Computed values

| Formula | Symmetry | System | Method | Result |
|---|---|---|---|---|
| Lu2SnO | P4/nmm | - | r2SCAN+rVV10 | ΔHf -2.04 eV atom⁻¹ |
| PaU3MoRe | P3m1 | - | r2SCAN, intrinsic part, bands filled at 300 K | r²SCAN intrinsic SHC for a spin current polarized along its flow direction 748 ħ/e S/cm; spin Hall conductivity (r2SCAN) -1231 ħ/e S/cm |
| Cs2YBi | Cmcm | start: r²SCAN | G₀W₀@r2SCAN | τe at 2 eV (G₀W₀) 2.0 fs; electron inelastic mean free path λ at 2 eV in the G0W0 approximation 0.6 nm; G0W0 hole lifetime at 2 eV 4.5 fs; G0W0 hole inelastic mean free path at 2 eV 1.0 nm; electron inelastic mean free path λ at 5 eV in the G0W0 approximation 0.2 nm |
| TiTaRe2 | R-3m | (10-11) face | r2SCAN | γ_surf 3.55 J/m² |